First-principles data

compound  symmetry  theory  formation energy [eV per atom]
trigonal Cs3AgCd2Br8  P-3m1, trigonal  r²SCAN+rVV10  -1.38